First-principles data

crystal; space group; case; theory; remark; result
Rb₅H₃Cl₂; C2/m, #12; (010) slab, t_film = 4.3 Å; DFT-HSE06; doubtful: the cells may differ in a second way, such as a distortion that only some of them made, so their differences needn't come from the stated change; electron affinity 0.73 eV
Mg₆PtAg₂; P3̄m1, #164; (101̄0) slab, t_film = 16.2 Å; HISS; doubtful: the cells may differ in a second way, such as a distortion that only some of them made, so their differences needn't come from the stated change; density of states within about 0.2 eV of the Fermi level 0.335 states/eV per atom
YPd₃AuB; P3̄1m, #162; neutral interstitial B (Bᵢ), supercell size: 36 atoms; DFT-HSE06; -; density of states within about 0.4 eV of the Fermi level 0.300 states/eV per atom
WMoCr; P3m1, #156; (112̄0) slab, t_film = 4.3 Å; PET-OMat-S (machine-learned potential); -; surface energy 2.82 J/m2